{"formula": "nickeline (NiAs)", "sg": "P63/mmc", "case": "+2.25% uniaxial strain along [11-20]", "xc": "PET-MAD-S 1.6 (machine-learned potential)", "strain-induced change in total energy [meV atom⁻¹]": 3.155, "tension-positive uniaxial stress [GPa]": 3.283}
{"formula": "antiperovskite Mn4N", "sg": "Pm-3m", "xc": "PET-OMat-S (machine-learned potential)", "remark": "without LO-TO splitting", "highest Γ-point phonon frequency [1/cm]": 613}
{"formula": "Mg2ZrSnO6", "sg": "P4/mmm", "xc": "HSE06@PBE", "calculated smallest direct gap [eV]": 2.559}
{"formula": "Ga8Te2Se5S", "sg": "P3m1", "xc": "PBE+D3(BJ)", "calculated smallest direct gap [eV]": 0.388}
{"formula": "AlYO3", "sg": "R32", "xc": "DFT (PBEsol)", "remark": "doubtful", "reciprocal of the direction-averaged inverse hole effective mass [m0]": 1.971}
{"formula": "Ge3Si", "sg": "P-4m2", "case": "sheared by +3% between the [100] and [001] axes", "xc": "Tersoff (force field)", "strain-induced change in total energy [meV atom⁻¹]": 4.187, "shear stress [GPa]": 2.037}
{"formula": "SnZnSSe", "case": "sheet, -2% uniaxial strain in its plane, at right angles to a shortest lattice vector", "xc": "HSE06 hybrid DFT", "remark": "doubtful", "ionization energy [eV]": 5.11}
{"formula": "SnAg2Pd", "sg": "Fm-3m", "xc": "DFT (PBE)", "remark": "without LO-TO splitting", "highest Γ-point phonon frequency [1/cm]": 142}
{"formula": "Ga6P2AsSb3", "sg": "Pmm2", "xc": "PET-OMAD-S (machine-learned potential)", "frequency of the lowest Γ-point optical mode (negative values denote imaginary frequencies) [1/cm]": 41.84}
{"formula": "B3 CaS", "xc": "DFT-LDA", "remark": "doubtful: it includes the strain energy of another functional's geometry", "ΔE relative to the B1 phase [meV atom⁻¹]": 364.9}
{"formula": "Cu7Ag2NiPt2", "sg": "Pmmm", "case": "-1.2% biaxial strain parallel to (001)", "xc": "EAM (force field)", "cell volume per atom [A^3/atom]": 12.8}
{"formula": "NbTiSn2O6", "sg": "P4/mmm", "xc": "MACE-MPA-0 (machine-learned potential)", "enthalpy of formation [eV/atom]": -2.16}
{"formula": "LiCuO", "sg": "Cmme", "xc": "DFT (PBEsol)", "remark": "without LO-TO splitting", "highest Γ-point phonon frequency [1/cm]": 716}
{"formula": "Li2MgZrO4", "sg": "I-4m2", "case": "+1.6% uniaxial strain along [001]", "xc": "optB86b-vdW", "calculated smallest direct gap [eV]": 3.323}
{"formula": "NiO", "sg": "R-3m", "case": "+2% biaxial strain in the (11-20) plane", "xc": "rigid-ion Morse (force field)", "strain-induced change in total energy [meV atom⁻¹]": 8.507, "average of the two in-plane principal stresses (tension taken as positive) [GPa]": 7.203}
{"formula": "InCu2ScO4", "sg": "C2/m", "case": "+3% biaxial strain parallel to (010)", "xc": "r2SCAN meta-GGA", "me* [m0]": 0.51}